With HSE06 on r²SCAN geometries, we obtain for an O atom (bonded to 3 In and 1 Zn; 2.46 Å from the defect) at an O vacancy (charge +2; the missing O was bonded to 3 In and 1 Ga; nearest metals In at 2.2 Å, Ga at 2.4 Å, In at 2.4 Å, In at 2.6 Å and Ga at 3.4 Å) in amorphous InGaZnO4 (remark: such values missed their lab check; a learned potential made the glass) a quadrupole coupling C_Q of ¹⁷O of 2.73 MHz.